Simulation summary

Q: What does HSE06@PBE give for CdZnW2O8 in P2 (-1.5% uniaxial strain along [010])?
A: The calculated smallest direct gap is 4.772 eV.

Q: What does PBEsol give for hexagonal gallium phosphide in #186 (at the lattice parameters of GaAs)?
A: The mean distance to the nearest neighbour is 2.449 Å and the mean distance from the P site to its 4 nearest neighbours is 2.453 Å.

Task: estimate the PBEsol result for TaNbO5 in P2/m (+3.38% shear strain between [010] and [100]).
Answer: calculated smallest direct gap 2.265 eV

Task: estimate the GFN1-xTB (tight binding) result for trigonal W2Mo2SSe7 in #156 (-1.5% biaxial strain in (0001), no Poisson relaxation).
Answer: electron effective mass 0.88 m_e

Q: What does LDA give for trigonal ordered AlSe0.75S0.25 in #156 (at the lattice parameters of Ga4Se3S)?
A: The calculated band gap is 0.85 eV.

Task: estimate the PBE result for cubic vanadium nitride in #225.
Answer: density of states within about 0.2 eV of the Fermi level 0.859 states/eV per atom and mean Fermi velocity 4.234 10⁵ m/s

Q: What does optB88-vdW give for Fe2Co3PtNi6 in Pm (+2% biaxial strain in the (010) plane, other dimensions held)?
A: The calculated band gap is 0.00 eV.

Q: What does PBE give for Re2MoO9 in P4/mmm?
A: The volume is 13.7 Å³/atom.